CaLa<sub>3</sub>Ir<sub>8</sub> in #160, 193Ir Mössbauer spectrum | r²SCAN | ⟨δ⟩ relative to Ir metal: 1.12 mm/s
Ca<sub>2</sub>Ir<sub>5</sub>B<sub>4</sub> in #69, 193Ir Mössbauer spectrum | r²SCAN | ⟨δ⟩ relative to Ir metal: 0.28 mm/s
Sr<sub>2</sub>Ir<sub>4</sub>InGe<sub>3</sub> in #115, 193Ir Mössbauer spectrum | r²SCAN | ⟨δ⟩ relative to Ir metal: 0.09 mm/s
La<sub>8</sub>Rh<sub>2</sub>Ir<sub>3</sub> in #12, 193Ir Mössbauer spectrum | r²SCAN | ⟨δ⟩ relative to Ir metal: 3.52 mm/s
Ti<sub>5</sub>Ir<sub>3</sub> in #123, 193Ir Mössbauer spectrum | r²SCAN | ⟨δ⟩ relative to Ir metal: 1.37 mm/s
La2Ir4Ga3Ge in P-4m2, 193Ir Mössbauer spectrum | r²SCAN | ⟨δ⟩ relative to Ir metal: 0.45 mm/s
Ca<sub>2</sub>FeIr<sub>3</sub>Ge<sub>4</sub> in #115, 193Ir Mössbauer spectrum | r²SCAN | ⟨δ⟩ relative to Ir metal: 0.58 mm/s
V<sub>4</sub>Co<sub>2</sub>Ir<sub>3</sub> in #12, 193Ir Mössbauer spectrum | r²SCAN | ⟨δ⟩ relative to Ir metal: 1.63 mm/s